{"compound": "β-Si3N4(0001) covered with NH2 (6.0 nm⁻²) and NH (6.0 nm⁻²)", "system": "band of the symmetric N-H stretch of weakly hydrogen-bonded NH2 bonded to Hf and Si (one mode per cell) at the reacting site before the step N-HfCl2(NH2)* + NH3 → N-HfCl(NH2)2* + HCl (earlier: HfCl4 binds at N-H and loses Cl as HCl, then NH3 replaces the grafted group's Cl with NH2, releasing HCl), cell area 1.5 nm²", "method": "GGA-PBEsol", "mean length of the stretching bonds [Å]": 1.024}
{"compound": "amorphous In-Zn oxide (In:Zn = 1:2)", "system": "O atom (bonded to 1 In and 3 Zn; 3.81 Å from the defect) at interstitial H (charge -1; as a hydroxyl; nearest metals Zn at 2.5 Å, In at 2.8 Å, Zn at 2.9 Å, Zn at 3.1 Å and In at 3.1 Å)", "method": "LAK on r²SCAN geometries", "remark": "such values missed their lab check; a learned potential made the glass; it may ionize in a larger cell; metals trap two of the electrons, and in HSE06 such forms are almost never as stable as charge +1", "quadrupole coupling C_Q of ¹⁷O [MHz]": 3.60}
{"compound": "AlTi2C", "space_group": "No. 194", "system": "Ni_i diffusion", "method": "r²SCAN", "magnetic moment of Ni (at the transition state) [μB]": 0, "relaxation volume (at the transition state) [Å³]": 7.4, "shortest Ni-Al distance (at the transition state) [Å]": 2.19, "shortest Ni-Ti distance (at the transition state) [Å]": 2.48}
{"compound": "niobium disilicide", "space_group": "No. 180", "system": "free-standing [0001] nanowire (d = 1.01 nm), Nb12Si24 per period, 36 atoms in total", "method": "r²SCAN", "remark": "not checked against measurements; partly reconstructed from the ideal cut; magnetic here, unlike the bulk, perhaps spuriously", "excess energy over the bulk crystal (0 K) [eV/atom]": 0.777, "excess energy per nominal surface area (0 K) [J/m²]": 2.15}
{"compound": "m-hafnium(IV) oxide", "system": "La_Hf–Si_Hf complex, charge 0, spin 1/2, about C1 symmetry, nucleus: Hf with 7 O at 2.01 to 2.27 Å, 2.14 Å from the atom with the most spin", "method": "DD-PBE0 on HSE06 geometries", "remark": "a lower, rearranged state exists", "net spin on the atom (in its Voronoi cell) [electrons]": -0.014}
{"compound": "amorphous InGaZnO4", "system": "O atom (bonded to 2 In, 1 Ga and 1 Zn; 2.06 Å from the defect) at an O vacancy with one H 4.2 Å away (charge -1; as H on metal; the missing O was bonded to 2 In, 1 Ga and 1 Zn; the metals nearest to the vacant site are In at 1.6 Å, In at 2.0 Å, Zn at 2.2 Å, Ga at 3.3 Å and Ga at 3.4 Å)", "method": "r²SCAN", "remark": "such values missed their lab check; a learned potential made the glass; metals trap two of the electrons, and in HSE06 such forms are almost never as stable as charge +1", "quadrupole coupling C_Q of ¹⁷O [MHz]": 1.85, "field-gradient asymmetry η": 0.40}
{"compound": "fluorinated anatase TiO2(001), with 4.7 terminal F per nm²", "system": "recoil ejection of F from the surface, primary knock-on atom F in the topmost position, 1 F–Ti bond to the slab, directed along the normal toward vacuum, 1.28 nm² cell, 0 K", "method": "HSE06 on r²SCAN geometries", "remark": "not checked against measurements", "frozen-atom removal energy (to take neutral F far away with every atom frozen) [eV]": 5.35}
{"compound": "surface reaction BF3_ads → BF2_ads + F_ads on single-crystal Rh(100)", "method": "optB88-vdW//rev-vdW-DF2", "remark": "not checked against measurements", "reaction energy (each species adsorbed separately) [eV]": 0.56}
{"compound": "W substituting for Ru at the Σ7 (321)[-111] symmetric tilt grain boundary in CsCl-type RuAl", "system": "1.0 solute atoms per nm²", "method": "r²SCAN", "shortest W-Ru distance [Å]": 2.48, "shortest W-Al distance [Å]": 2.66, "Bader charge of the W solute [e]": -0.03, "expansion normal to the boundary, relative to the clean one [Å]": 0.02}
{"compound": "polar orthorhombic Hf0.5Zr0.5O2 (space group 29) with cation-site Tm at 6.25% and compensating O vacancies on 1.56% of the O sublattice", "system": "fully relaxed, single Hf15Zr15Tm2O63 SQS", "method": "r²SCAN+rVV10", "remark": "not checked against measurements", "Hill bulk modulus [GPa]": 216, "Hill shear modulus [GPa]": 106}
{"compound": "the reaction MoBr4* → MoBr3* + Br* on Mo(110) precovered with 14.3 Zn per nm²", "system": "1.12 nm² cell", "method": "rev-vdW-DF2", "Mo-Br distance in the transition state (breaking bond) [Å]": 3.74, "magnitude of the transition state's imaginary frequency (rigid slab) [cm-1]": 34, "net Bader charge on the adsorbate in the transition state [e]": -1.17, "zero-point correction to the forward barrier [eV]": -0.01}
{"compound": "gas-phase protolysis Cu(P(CH3)3)Cp + HI → Cu(P(CH3)3)I + CpH", "method": "transition-state theory with Eckart tunneling on PBE0-D3(BJ)//ωB97X-D3(BJ)", "remark": "the same calculation in ωB97M-V missed its lab check on rates", "log10 of the rate constant in cm³ molecule⁻¹ s⁻¹ (100 °C, high-pressure limit)": -13.1, "log10 of the rate constant in cm³ molecule⁻¹ s⁻¹ (200 °C, high-pressure limit)": -13.3, "log10 of the rate constant in cm³ molecule⁻¹ s⁻¹ (300 °C, high-pressure limit)": -13.4, "log10 of the rate constant in cm³ molecule⁻¹ s⁻¹ (400 °C, high-pressure limit)": -13.4}
{"compound": "bare NiSi(010), in the setting Pnma, whose b is the shortest axis", "system": "surface Ni atom (bonded to 6 Si, and to Hf of the adsorbate; 1.4 Å below the adsorbate-free surface's top heavy atom; one of 2 alike) beside intact adsorbed HfI4, coverage 0.89 per nm²", "method": "r²SCAN ΔSCF on r²SCAN+rVV10 geometries", "remark": "its lab check passed, but had no case like this; the thin slab distorts; the surface is metastable, as it has a lower form; partly dissociated, with a bond stretched by over 18%; at best metastable, as a reacted form is lower", "core-level Ni 2p3/2 binding-energy shift (relative to the substrate's own line) [eV]": -0.41, "initial-state part of the Ni 2p3/2 shift (relative to the substrate's own line) [eV]": -0.32, "final-state (screening) part of the Ni 2p3/2 shift (relative to the substrate's own line) [eV]": -0.09}
{"compound": "bare wurtzite ZnO(10-10)", "system": "ordered monolayer of the phosphonic acid C2H7O3P (R-PO(OH)2 → RPO3H* + H*, R = ethyl, H* on a surface anion)", "method": "BEEF-vdW on rev-vdW-DF2 geometries", "remark": "this kind of calculation missed its lab check; at one density or more, a proton has passed between the heads, so the equation gives their average form; at one density or more, protons moved, so the layer isn't quite the equation's product", "packing density with the lowest energy per molecule (out of 2.39, 2.98 and 3.98) [molecules/nm²]": 2.39}
{"compound": "cobalt monosilicide", "space_group": "No. 198", "system": "O atoms randomly occupying interstitial sites, 12.0 for every 100 sites of the host lattice, starting from ferromagnetic order, stationary atoms, mean over transport directions, conductivities of both spins summed", "method": "LDA + Kubo-Greenwood on PBEsol geometries", "remark": "not checked against measurements; spin mixing could raise it; unreliable and perhaps mostly an artifact, as the method gives even the perfect crystal a sizable resistivity; the host has few or slow carriers, so it may be off severalfold; functionals differ widely on it; a cell changed shape, which a film might not allow; not fully relaxed", "residual resistivity [μΩ cm]": 332, "residual resistivity per defect concentration [μΩ cm per % of sites]": 28}
{"compound": "Ruddlesden-Popper Sr5Ti4O13 with 1 La for Sr and 1 Sc for Ti in 2 formula units", "system": "lowest arrangement found, stress-free, space group P1, the ideal Ruddlesden-Popper cell's axes a ≤ b", "method": "DFT-LDA", "remark": "the same calculation in r2SCAN+rVV10 missed its lab check; the cell is polar, so this may be a frozen ferroelectric's response", "soft-mode frequency along a [cm-1]": 83, "soft-mode frequency along b [cm-1]": 126, "soft-mode frequency along c [cm-1]": 300, "soft-mode share of the ionic permittivity along a": 0.19, "soft-mode share of the ionic permittivity along b": 0.16, "soft-mode share of the ionic permittivity along c": 0.23}
{"compound": "(OH + H)/GaAs(110) at full coverage (one OH atop each surface Ga, one H atop each surface As)", "system": "band of the O-H stretch of OH bonded to Ga (5 modes per cell) at the reacting site before the step O-H* + MoO2Cl2 → O-MoO2Cl* + HCl, cell area 1.4 nm²", "method": "rev-vdW-DF2", "harmonic wavenumber (intensity-weighted mean) [cm-1]": 3651}
{"compound": "α-quartz germanium(IV) oxide", "space_group": "No. 152", "system": "Al_Ge center, M_tot = 2 μ_B at q = +1, M_tot = 1 μ_B at q = 0, metastable state at q = 0", "method": "DD-r²SCAN", "remark": "such values missed their lab check", "relaxation energy (charge +1, from the geometry of charge 0) [eV]": 1.36, "Huang Rhys factor (charge +1, from the geometry of charge 0)": 36, "effective phonon energy (charge +1, along the +1/0 configuration coordinate) [meV]": 32, "relaxation energy (charge 0, from the geometry of charge +1) [eV]": 1.67, "Huang Rhys factor (charge 0, from the geometry of charge +1)": 37, "effective phonon energy (charge 0, along the +1/0 configuration coordinate) [meV]": 41}
{"compound": "InN(000-1):H", "system": "reaction In(CH3)3(g) + H* → In(CH3)2* + CH4(g) (exchange with a surface group; the molecule's C atom bonds to the surface group's H atom, and the rest of the molecule stays on the surface) at a surface N atom, three-quarters of the surface atoms H-terminated, A = 1.30 nm² per cell", "method": "transition-state theory on rev-vdW-DF2//r²SCAN+rVV10", "remark": "not checked against measurements", "log10 of the rate of crossing the barrier in s⁻¹ (from the gas at 1 Torr, per free site, 400 °C)": 2.3, "log10 of the rate of crossing the barrier in s⁻¹ (from the gas at 1 Torr, per free site, 550 °C)": 2.1, "log10 of the rate of crossing the barrier in s⁻¹ (from the gas at 1 Torr, per free site, 700 °C)": 1.9, "log10 of the rate constant of crossing the barrier in s⁻¹ (from the adsorbed state, 400 °C)": 5.1, "log10 of the rate constant of crossing the barrier in s⁻¹ (from the adsorbed state, 550 °C)": 6.7, "log10 of the rate constant of crossing the barrier in s⁻¹ (from the adsorbed state, 700 °C)": 7.9}
{"compound": "the third transition state in the aqueous cleavage of the Si-O bond of Si(CH2CH2CF3)(OH)2-OSiH3 (a cluster model of a low-k film or a silane's monolayer) by HF", "system": "3 further explicit waters, etchant at 1 mol/L, associative path; at this point: Si-O breaks", "method": "B3LYP-D4/C-PCM", "Si-O distance (bond to the leaving group) [Å]": 2.349, "magnitude of the imaginary frequency [cm-1]": 109}
{"compound": "F_S in free-standing monolayer penta-PdS2", "method": "HSE", "remark": "a hybrid suits the metal reservoir poorly; not checked against measurements", "formation energy when neutral (from F2 gas and α-S) [eV]": -0.36}
{"compound": "HfZrO4", "space_group": "Pc", "system": "Ta on Hf's site, net spin 0 μB at charge -3 and 1 μB at charge -4", "method": "HSE", "remark": "the host itself traps this carrier about as well", "transition level above valence band (-3/-4) [eV]": 5.44, "transition level below conduction band (-3/-4) [eV]": 0.18}
{"compound": "a-InGaZnO (In:Ga:Zn = 3:1:1)", "system": "In atom (bonded to 6 O; 2.63 Å from the defect) at interstitial H (charge +1; as a hydroxyl; nearest metals In at 2.5 Å, Ga at 2.6 Å, Zn at 2.6 Å, In at 2.6 Å and In at 2.7 Å)", "method": "LAK on r²SCAN geometries", "remark": "such values missed their lab check, which had only other elements; a learned potential made the glass", "quadrupole coupling C_Q of ¹¹⁵In [MHz]": -248}
{"compound": "gas-phase abstraction Ru(MeCp)2 + Cl → Ru(cyclo[C(CH2)CHCHCHCH])(MeCp) + HCl", "method": "PW6B95-D3(BJ)//ωB97X-D3(BJ)", "remark": "the same calculation in ωB97M-V missed its lab check on transition metals' reaction enthalpies", "reaction enthalpy at 298 K [kJ/mol]": -47.0}
{"compound": "RhSi", "space_group": "Pnma", "system": "He trapped at a vacancy of Si", "method": "r²SCAN+rVV10 on rescaled r²SCAN geometries", "remark": "not checked against measurements", "log10 of the vacancies per host atom needed to trap half of the He (100 °C)": -35.0, "log10 of the vacancies per host atom needed to trap half of the He (400 °C)": -19.9, "log10 of the vacancies per host atom needed to trap half of the He (800 °C)": -12.9}
{"compound": "hexagonal lanthanum sesquioxide", "system": "H_i–O_i complex, charge -1, at a 6-fold site of O, C2h symmetry, local vibrational mode: the highest of 5, a bend or wag of H across its bonds to O and O", "method": "PBEsol at r²SCAN's lattice", "remark": "the structure may be metastable in r2SCAN", "harmonic wavenumber (70-site cell, one k-point) [cm-1]": 1239}
{"compound": "bare Co(0001) surface", "system": "C atom (bonded to H and 2 C, and to 2 Co of the surface) of intact adsorbed CoCp2, coverage = 1.19/nm2", "method": "r²SCAN on r²SCAN+rVV10 geometries", "remark": "partly dissociated, with a bond stretched by over 18%; at best metastable, as a reacted form is lower", "Bader charge of C (ground state) [e]": -0.25, "Bader charge of C (with the core hole, counting its charge) [e]": -1.23, "adsorbate's gain of Bader electrons with the core hole (which overstates the charge transfer)": 0.79}
{"compound": "an extra Nb atom in amorphous InGaZnO4", "system": "Fermi level at mid-gap", "method": "DD-PBE0 on r²SCAN geometries", "remark": "not checked against measurements; a learned potential made the glass; the cell was lower at charge +4, which isn't counted", "most stable charge state [e]": 5}
{"compound": "a-InGaZnO (In:Ga:Zn = 5:1:6)", "system": "Zn atom (bonded to 4 O; 3.37 Å from the defect) at an O vacancy with one H 2.6 Å away (charge -1; as H on metal; the missing O was bonded to 2 In and 2 Zn; the metals nearest to the vacant site are In at 1.6 Å, In at 1.9 Å, Zn at 2.6 Å, Zn at 2.7 Å and Zn at 2.9 Å)", "method": "HSE06 on r²SCAN geometries", "remark": "such values missed their lab check; a learned potential made the glass; it may ionize in a larger cell; metals trap two of the electrons, and in HSE06 such forms are almost never as stable as charge +1", "quadrupole coupling C_Q of ⁶⁷Zn [MHz]": 19.1}
{"compound": "polar Pca2₁ phase of Hf0.5Zr0.5O2 with 9.38 cat.% Al and 9.38 cat.% V", "system": "zero stress, single Hf13Zr13Al3V3O64 SQS, single domain, axis 1 ∥ long axis, axis 3 ∥ P (fluorite reference)", "method": "DFT-LDA", "remark": "not checked against measurements", "elastic constant C44 [GPa]": 70, "elastic constant C55 [GPa]": 46, "elastic constant C66 [GPa]": 89}
{"compound": "a-InGaZnO (In:Ga:Zn = 2:1:3)", "system": "O atom (bonded to 1 In and 3 Zn; to 2 In and 2 Zn without the defect; 2.49 Å from the defect) at interstitial H (charge -1; as H on metal; nearest metals Zn at 1.7 Å, In at 1.8 Å, Zn at 2.7 Å, Zn at 2.8 Å and Zn at 3.0 Å)", "method": "r²SCAN", "remark": "such values missed their lab check; a learned potential made the glass; usually not the lowest form at this charge; includes a lasting rearrangement of the glass", "quadrupole coupling C_Q of ¹⁷O [MHz]": -1.89, "field-gradient asymmetry η": 0.80}
{"compound": "a-InGaZnO (In:Ga:Zn = 2:1:2)", "system": "In atom (bonded to 5 O; to 4 O without the defect; 2.67 Å from the defect) at two interstitial H from a split H2 (charge 0; as one H on metal and a hydroxyl; the metals nearest to either H are Zn at 1.6 Å, In at 2.7 Å, In at 2.8 Å, Zn at 2.8 Å and In at 3.1 Å)", "method": "HSE06 on r²SCAN geometries", "remark": "such values missed their lab check, which had only other elements; a learned potential made the glass", "quadrupole coupling C_Q of ¹¹⁵In [MHz]": -431}